Calculated properties

formula	space group	case	functional	remark	result
the reaction Ir(EtCp)(chd)* → Ir(cyclo[CH2CHCHCHCHCH])(EtCp)* + H* on Ir(211) precovered with 7.7 CO per nm²	-	1.82 nm² cell, chd: 1,3-cyclohexadiene	rev-vdW-DF2	-	C-H bond length in the transition state (breaking bond) 1.50 Å; transition-state imaginary-mode wavenumber with immobile slab atoms, sign dropped 830 cm^-1; Bader charge on the adsorbate in the transition state (net) 0.28 e; E_ZPE(TS) − E_ZPE(IS) -0.10 eV
conversion of one adsorbed N₂H₄ to 2 adsorbed NH₂ species on the molybdenum (321) surface precovered by CH₂CHCH₂ at an areal density of 2.7 per nm²	-	periodic surface cell of 1.11 square nanometres	optB88-vdW//rev-vdW-DF2	the same calculation in rev-vdW-DF2 missed its lab check on clean surfaces' barriers; any barrier to entering the layer is left out	E_TS − E(gas-phase reactant) -1.23 eV
bare Rh(111)	-	band of the Rh-O stretch of O bonded to Mo and Rh (one mode per cell) at the reacting site after the step MoO2Cl* → MoO2* + Cl* (earlier: MoO2Cl2 dissociates at its bond to Cl), 1.0 nm² cell	rev-vdW-DF2	the product may have lower forms	mean length of the bonds involved in the stretch 2.109 Å
OH-terminated SiO₂(101) (α-cristobalite, single silanols, 4.9 OH nm⁻²)	-	etch step (*CH2)2(*O)SiF + CH3F(g) → (*CH2)2SiF2 + *OCH3 (CH3F breaking the Si-O back bond; CH2 in place of two of the site's O neighbours), lateral cell size: 1.63 nm²	r²SCAN+rVV10	-	change in outward dipole moment per cell after the reaction step and removal of any gaseous product, relative to the surface before the step 0.01 e Å
gas-phase formation of Pt(CH₃O)F₅ and HF from PtF₆ and CH₃OH by protonolysis	-	-	ωB97X-D3(BJ)	-	r(H–F) for the bond formed in the second product 0.93 Å; Mayer bond order (MBO) of the newly formed H–F bond in the second product 0.97
Na atom inserted into amorphous GeS₂	-	midgap Fermi level	DD-PBE0 on r²SCAN geometries	not checked against measurements; a learned potential made the glass; the cell was lower at charge 0, which isn't counted; the guest binds to a flaw of the glass in some cells	lowest-energy charge state 1 e
gaseous Co(SiH3)(CO)⁺	-	doublet, rearranged, cation of: carbonyl(silyl)cobalt	r²SCAN-D4//ωB97X-D3(BJ)	-	electronic energy difference E(quartet) − E(doublet) 0.48 eV
GaAs (110) surface, otherwise clean	-	reaction C(CH3)3* → H* + CH2C(CH3)2(g) (β-hydride elimination; the group's β H atom goes to the Ga atom that bore the alkyl) at two bonded surface atoms (Ga-C(CH3)3 and bare As), 1.35 nm² simulation cell	r²SCAN+rVV10	not checked against measurements; a higher saddle may lie on the way; a lower path may exist; the saddle covers only a later part of the step; the saddle covers only part of the step; the surface rearranged as it relaxed	reverse barrier height with respect to the products in their adsorbed state 0.46 eV
single Nb adatom at a type-A step edge (square microfacet) of Ni(111)	-	-	r²SCAN+rVV10	this method missed its lab check on metal adatoms; the adatom is metastable, as it's lower once it enters or rearranges the surface	E_ads at the step foot (vs. free atom, negative = bound) -6.405 eV
wurtzite-structure AlN containing 8.33 at.% magnesium and 8.33 at.% silicon relative to total cations	-	film orientation (0001), biaxial strain 0%, one Al₄₀Mg₄Si₄N₄₈ SQS, switching path: uniform, via layered hexagonal	DFT (LDA)	the same calculation in r2SCAN+rVV10 missed its lab check; real films switch at far lower fields	forward intrinsic coercive field (maximum-slope estimate from the switching path) 36.6 MV/cm; E_c (intrinsic, max. path slope, backward) 36.8 MV/cm
NiSi	Pnma	Rh diffusion by exchange with a vacancy, Ni-site species + V_Ni pair, cell setting b < a < c, chemical-potential range cut off by elemental precipitation or spontaneous vacancies, stability against other compounds not imposed	DFT (r2SCAN)	this method missed its lab check; diffusion in real samples may be far faster	Q with thermal equilibrium vacancies (Ni-rich limit) 4.67 eV; Q with thermal equilibrium vacancies (Si-rich limit) 3.72 eV
Cu at the Rh(111)/N-terminated wurtzite AlN(0001̄) coincidence interface	-	1 solute per 0.75 nm², 4:3 surface unit cell match, twist angle 30°, AlN strain -0.1% and -0.1%	RPBE	not checked against measurements; an idealized interface, with no sites tried inside the AlN	solute binding energy at the most stable site relative to a substitutional site in bulk Rh, negative if bound -0.50 eV
monoclinic ZrO₂	-	V_O–Ca_Zr, charge 0, on the O site with 3 Zr at 2.05 to 2.16 Å, atom: Ca with 6 O at 2.20 to 2.34 Å, part of the defect	PBEsol ΔSCF on r²SCAN geometries	such values missed their lab check, which had only other elements	Ca 2p core-level shift with respect to Ca_Zr in the -2 charge state 0.85 eV
Si(100)-(2×1), with one Cl on each dimer atom	-	recoil ejection of Si from the surface, kick along the outward normal to the Si atom, which has 4 Si-Si bonds to the surface and lies 3.15 Å below the highest atom, 1.18 nm² cell at 0 K	r²SCAN+rVV10 on r²SCAN geometries	the same calculation in r2SCAN missed its lab check on differences between elements' cohesive energies	frozen-geometry removal energy E_rem of neutral Si 9.06 eV
bixbyite In₂O₃	-	Al_In center, charge state +1, C2 symmetry	HSE06 at r²SCAN's lattice	-	mean separation of the defect's aluminum atom from 6 neighbouring oxygen atoms 1.976 Å
bare w-ZnO(101̄0)	-	surface Zn atom (bonded to 3 O, and to O of the adsorbate; level with the adsorbate-free surface's top heavy atom) beside the adsorbed product of the step AlMe2(OiPr) → AlMe(OiPr)* + Me*, coverage 0.75 × 10¹⁴ cm⁻²	PBEsol ΔSCF on r²SCAN+rVV10 geometries	its lab check passed, but had no case like this; the product may have lower forms	E_B(Zn 2p3/2) − E_B(substrate Zn 2p3/2) 0.15 eV